{"compound": "Mo3 Re1 S8", "space_group": "#187", "method": "GFN1-xTB (tight binding)", "remark": "doubtful: it relaxed to a cell whose proportions differ from the given one's by over 8%", "density of electronic states g(E) within roughly 0.4 eV on either side of the Fermi level [states/eV per atom]": 0.209}
{"compound": "Ca1 Pd6 Si4 Zr1", "space_group": "#191", "method": "MACE-MPA-0 (machine-learned potential)", "cell volume per atom [Å³ per atom]": 16.7}
{"compound": "WMnO4", "space_group": "Cmmm", "method": "DFT (PBE)", "formation energy [eV per atom]": -1.89, "experiment": "WMnO4 (monoclinic, P2/c): formation enthalpy -1305 kJ/mol (298 K)"}
{"compound": "Zr3AlC2 MAX phase", "method": "DFT (PBE)", "density of electronic states g(E) within roughly 0.4 eV on either side of the Fermi level [states/eV per atom]": 0.304}